HSE06 predicts that CdBePH [P3m1] has a ΔH_f of 0.0 eV atom⁻¹. rMS-RPBEl predicts that SrZn2Y [Fm-3m] has a ΔH_f of -0.2 eV atom⁻¹. PET-OMAD-S (machine-learned potential) predicts that AuCu4Sn3 [Pmm2] has a ΔH_f of 0.0 eV atom⁻¹. HSE06 predicts that KRbAuBr3Cl [Pm] has a ΔH_f of -1.2 eV atom⁻¹.